{"compound": "C10H10Cl2CuN2", "space_group": "P21/c", "method": "r2SCAN+rVV10", "quadrupole coupling size (Cu) [MHz]": 51.5, "highest NQR line (Cu) [MHz]": 25.8, "field gradient Vzz (Cl) [×10²¹ V/m²]": 11.5, "field gradient's asymmetry (Cl)": 0.41, "quadrupole coupling size (Cl) [MHz]": 22.6, "highest NQR line (Cl) [MHz]": 11.6}
{"compound": "Ba2PdAgSb2", "space_group": "P-6m2", "method": "r2SCAN+rVV10", "quadrupole coupling size (Pd) [MHz]": 74.8, "highest NQR line (Pd) [MHz]": 22.4, "field gradient Vzz (Ag) [×10²¹ V/m²]": 16.4, "field gradient's asymmetry (Ag)": 0.00}